triclinic Al3Ga5P4As4 (P-1); GFN1-xTB (tight binding) (remark: doubtful: it includes the strain energy of another functional's geometry); energy of mixing from Al2PAs and Ga2PAs in the C2/m structure -42.49 meV/atom